## Ta-site Ag in amorphous TaC, mean over sites
r²SCAN results
remark: not checked against measurements; a learned potential made the glass; some hops differ from the host atom's; only 2 sites gave a value; sites were chosen for an easy hop of the host's atom
impurity–vacancy binding energy with a neighboring V_Ta (positive values mean attraction): 0.05 eV